Computed values

Compound & Space group & System & Theory & Result \\
\hline
ZnTiN2 & Pna21 & (100) surface, ending in ZnTiN2 over ZnTiN2 & DFT-r2SCAN & filled surface-state position with respect to the VB maximum 0.31 eV; energy separation of unfilled surface states below the conduction-band bottom 0.66 eV; direction-averaged surface stress (tensile positive) -0.2 N/m \\
monoclinic Cs2RbCo(CN)6(10-1) & P2_1/c, No. 14 & N (out of CN2) termination above CN (out of CN2) and N & DFT-r2SCAN & filled surface-state position with respect to the VB maximum 0.47 eV; direction-averaged surface stress (tensile positive) -0.2 N/m \\
4H-SiC(10-10) & P6_3mc, No. 186 & SiC termination above Si2C2 & DFT-r2SCAN & filled surface-state position with respect to the VB maximum 0.66 eV; energy separation of unfilled surface states below the conduction-band bottom 1.03 eV; direction-averaged surface stress (tensile positive) -0.1 N/m \\
K3SbSe3 & P213 & (110) surface, ending in Se over K & r2SCAN+rVV10 & filled surface-state position with respect to the VB maximum 0.44 eV; direction-averaged surface stress (tensile positive) -0.1 N/m \\
monoclinic La3CuO6(110) & P2/m, No. 10 & O termination above O and LaO & DFT-r2SCAN & filled surface-state position with respect to the VB maximum 0.23 eV; direction-averaged surface stress (tensile positive) 1.2 N/m \\
α-MnSO4(011) & - & 2 O termination above 2 O and S & r2SCAN+U & filled surface-state position with respect to the VB maximum 0.38 eV; energy separation of unfilled surface states below the conduction-band bottom 0.44 eV; direction-averaged surface stress (tensile positive) 0.9 N/m \\
orthorhombic BaCaMnTe3(100) & Cmcm, No. 63 & BaCaMnTe3 termination above BaCaMnTe3 & r2SCAN+rVV10 & filled surface-state position with respect to the VB maximum 0.18 eV; direction-averaged surface stress (tensile positive) 0.5 N/m \\
tetragonal ZnNi(CN)4(111) & P4_2/mcm, No. 132 & a half layer of Ni termination above ZnCN & DFT-r2SCAN & filled surface-state position with respect to the VB maximum 2.03 eV; energy separation of unfilled surface states below the conduction-band bottom 1.24 eV; direction-averaged surface stress (tensile positive) -0.3 N/m \\
orthorhombic SrNi2Fe(PO4)3(110) & Imma, No. 74 & a half layer of Fe termination above O & r2SCAN+U & filled surface-state position with respect to the VB maximum 0.17 eV; energy separation of unfilled surface states below the conduction-band bottom 1.59 eV; direction-averaged surface stress (tensile positive) 0.5 N/m \\
orthorhombic Mg3MoN4(110) & Pmn2_1, No. 31 & Mg termination above N and Mg & DFT-r2SCAN & filled surface-state position with respect to the VB maximum 0.11 eV; direction-averaged surface stress (tensile positive) -0.5 N/m \\
orthorhombic ZnV2O6(310) & Pbcn, No. 60 & 3 O termination above ZnV2 & DFT-r2SCAN & filled surface-state position with respect to the VB maximum 0.47 eV; direction-averaged surface stress (tensile positive) -0.9 N/m \\
Ca2MnHfO6 & P21/c & (010) surface, ending in O over O and Ca & r2SCAN+U & filled surface-state position with respect to the VB maximum 0.72 eV; energy separation of unfilled surface states below the conduction-band bottom 0.26 eV; direction-averaged surface stress (tensile positive) 0.6 N/m \\
γ0-Li2ZnSiO4(010) & - & LiZnO2 termination above SiO & DFT-r2SCAN & filled surface-state position with respect to the VB maximum 0.39 eV; direction-averaged surface stress (tensile positive) -1.2 N/m \\
tetragonal BaAl2Se4(100) & P4/nbm, No. 125 & 2 Se termination above BaAl2 & r2SCAN+rVV10 & filled surface-state position with respect to the VB maximum 0.20 eV; direction-averaged surface stress (tensile positive) 0.5 N/m \\
orthorhombic CaZrO3(100) & Pnma, No. 62 & 2 O termination above CaO & DFT-r2SCAN & filled surface-state position with respect to the VB maximum 0.35 eV; direction-averaged surface stress (tensile positive) 0.5 N/m \\
monoclinic CaGeSiO5(011) & C2/c, No. 15 & O termination above 2 O and CaO & DFT-r2SCAN & filled surface-state position with respect to the VB maximum 0.59 eV; energy separation of unfilled surface states below the conduction-band bottom 0.20 eV; direction-averaged surface stress (tensile positive) -0.2 N/m \\
α-Mg2V2O7(010) & - & O (out of MgO5) termination above V, O, MgO4 (out of MgO5) and Mg & DFT-r2SCAN & filled surface-state position with respect to the VB maximum 0.15 eV; direction-averaged surface stress (tensile positive) 0.7 N/m \\
rhombohedral Ba4CaS5(10-110) & R-3m, No. 166 & Ba4CaS5 termination above Ba4CaS5 & r2SCAN+rVV10 & filled surface-state position with respect to the VB maximum 0.14 eV; direction-averaged surface stress (tensile positive) 0.8 N/m \\
triclinic C2H6K3O8P(010) & P-1, No. 2 & O termination above K & r2SCAN+rVV10 & filled surface-state position with respect to the VB maximum 0.69 eV; direction-averaged surface stress (tensile positive) 0.3 N/m \\
rhombohedral La2OSeF2(10-14) & R-3m, No. 166 & F termination above La & DFT-r2SCAN & filled surface-state position with respect to the VB maximum 0.14 eV; direction-averaged surface stress (tensile positive) 1.4 N/m \\
monoclinic Ca2ZrSi4O12(010) & P2_1/m, No. 11 & a half layer of CaZr termination above 2 O & DFT-r2SCAN & filled surface-state position with respect to the VB maximum 0.46 eV; energy separation of unfilled surface states below the conduction-band bottom 1.48 eV; direction-averaged surface stress (tensile positive) -0.6 N/m \\
orthorhombic BaMg2Ti2O7(010) & Imm2, No. 44 & a half layer of BaO termination above TiO2 & DFT-r2SCAN & filled surface-state position with respect to the VB maximum 0.40 eV; direction-averaged surface stress (tensile positive) -0.1 N/m \\
trigonal SrZnNiF6(10-10) & P-31c, No. 163 & Zn (out of ZnNi) termination above a half layer of F, a half layer of F, Ni (out of ZnNi) and Sr2F4 & r2SCAN+U & filled surface-state position with respect to the VB maximum 0.49 eV; energy separation of unfilled surface states below the conduction-band bottom 0.26 eV; direction-averaged surface stress (tensile positive) 0.0 N/m \\
monoclinic Na2SnO3(101) & C2/c, No. 15 & O termination above Na2SnO & DFT-r2SCAN & filled surface-state position with respect to the VB maximum 0.38 eV; energy separation of unfilled surface states below the conduction-band bottom 0.18 eV; direction-averaged surface stress (tensile positive) 1.4 N/m \\